{"formula": "Ce2 Ni2 Sn1", "sg": "Immm", "xc": "DFT-r2SCAN", "interband ε2 (3 eV)": 15, "interband ε2 (5 eV)": 7.1}
{"formula": "CuNBr", "sg": "P21/c", "xc": "r²SCAN+rVV10", "electron mass (along c) [m_e]": 0.63, "electron mass (along b) [m_e]": 0.85, "electron mass (along a) [m_e]": 12}
{"formula": "Co3Pt", "sg": "Pmm2", "xc": "DFT-r2SCAN", "states at the Fermi level [per eV per atom]": 0.67}
{"formula": "GdFeCoSi2", "sg": "I-4m2", "case": "57Fe Mössbauer spectrum", "xc": "DFT-r2SCAN", "isomer shift against α-iron (Fe) [mm/s]": 0.10, "quadrupole splitting (Fe) [mm/s]": 0.01, "field gradient Vzz (Fe) [×10²¹ V/m²]": 0.085, "field gradient's asymmetry (Fe)": 0.00, "spin moment in atomic sphere (Fe) [μB]": 0.98}
{"formula": "Br1 I1 Sr1", "sg": "C2/m", "xc": "r²SCAN+rVV10", "electron mass (along b) [m_e]": 0.57, "electron mass (at 2° from c) [m_e]": 0.64, "electron mass (at 2° from the normal to the bc plane) [m_e]": 1.3}
{"formula": "Cl6 In1 Na2 Np1", "sg": "R3", "xc": "r²SCAN+U", "mean Bader basin volume (Na) [Å³]": 9.5, "mean Bader basin volume (In) [Å³]": 32.4, "mean Bader basin volume (Np) [Å³]": 21.8, "mean Bader basin volume (Cl) [Å³]": 35.9}
{"formula": "Ga3 Ru2 Y3", "sg": "Cmcm", "xc": "DFT-r2SCAN", "mean Bader basin volume (Y) [Å³]": 16.7, "mean Bader basin volume (Ru) [Å³]": 24.1, "mean Bader basin volume (Ga) [Å³]": 21.2}
{"formula": "F8 Sb1 Y1", "sg": "P2₁/m", "xc": "DFT-r2SCAN", "elastic constant (C46) [GPa]": 1.2}